r2SCAN on HSE06 geometries predicts that a vacancy–H defect pair (V$_\text{C}$–H$_\text{i}$) in diamond (carbon) (charge -2, spin 1/2, about Cs symmetry, nucleus: C with 3 C at 1.48 to 1.51 Å, with the most spin, mean of 2 alike) (remark: in a test radical the isotropic part was over 25% off the all-electron value) has an isotropic ¹³C hyperfine coupling constant of 200 MHz and a b(¹³C) (where A∥ = a + 2b) of 42.3 MHz.

r²SCAN predicts that Zn on Al's site in RuAl (space group Pm-3m) (rich limits set by the pure elements or spontaneous vacancies, ignoring other compounds) (remark: not checked against measurements) has a dissolution energy of Zn from bulk Zn (Ru-rich) of 0.32 eV and a dissolution energy of Zn from bulk Zn (Al-rich) of 1.74 eV.

scalar-relativistic r2SCAN predicts that an isolated neutral Pt–Pb atom pair (pair potential normalized to the Coulomb repulsion of the bare nuclei, lowest electronic state obtained) (remark: not checked against measurements) has a Coulomb screening factor for atoms 0.45 Å apart of 0.0405, a Coulomb screening factor for atoms 0.5 Å apart of 0.0313, a Coulomb screening factor for atoms 0.6 Å apart of 0.0198, a Coulomb screening factor for atoms 0.7 Å apart of 0.0130, a Coulomb screening factor for atoms 0.8 Å apart of 0.00878 and a Coulomb screening factor for atoms 0.9 Å apart of 0.00602.

r2SCAN+rVV10 predicts that Rh/Cu(110) (single adatom) (remark: this method missed its lab check on barriers) has a minimum activation energy for surface diffusion by hopping of 0.428 eV, an E$_d$ (hopping, second easiest direction) of 2.048 eV and an activation energy for adatom exchange with a surface atom of 0.363 eV.

rev-vdW-DF2//r2SCAN+rVV10 gives the reaction Ti* + F* + Al(CH3)3(g) → Ti(CH3)* + AlF(CH3)2(g) at a top Ti atom (originally bonded to 4 O and 2 F) on anatase TiO$_2$(101) covered with 10.3 F per nm² (1.16 nm² surface cell) (remark: not checked against measurements; a state may be metastable) a reaction energy of the ligand's uptake of -0.14 eV.

HSE06 gives an O–vacancy defect pair (O$_\text{C}$–V$_\text{Si}$) in 4H-silicon carbide (hk configuration, C(h) and Si(k) sites, total magnetic moment 1 μ_B for q = +1 and 2 μ_B for q = 0) (remark: may be a broken-symmetry spin state; such energies were too low in their lab check) a vertical transition energy for radiative electron capture, initial charge state +1 of 1.84 eV, an E$_{opt}$ (vertical), electron photoionization to the conduction band from charge 0 of 2.37 eV, an E$_{em}$ for hole capture at q = 0 (vertical, if radiative) of 0.77 eV and a Franck-Condon photoionization energy for hole release from charge +1 of 1.30 eV.

ωB97M-V//ωB97X-D3(BJ) gives the gas-phase dissociation InH3(OH2)⁺ (in loosely held pieces) → InH2(OH2)⁺ + H (remark: not checked against measurements) a reaction energy for dissociation at 0 K of 0.03 eV.

r²SCAN predicts that an O atom (bonded to 2 In and 2 Zn; 3.07 Å from the defect) at an O vacancy (charge 0; the missing O was bonded to 2 In and 2 Zn; nearest metals Zn at 1.8 Å, In at 1.9 Å, Zn at 2.2 Å, In at 2.5 Å and In at 2.9 Å) in In-Ga-Zn oxide (amorphous, 2:1:2 metal atomic ratio) (remark: not checked against measurements; a learned potential made the glass; it may ionize in a larger cell; with the core hole its sign may differ) has an O 1s BE shift (initial state only) vs. mean O BE of the defect-free film of 0.35 eV and a defect-induced initial-state shift in the O 1s binding energy of the same atom of 0.23 eV.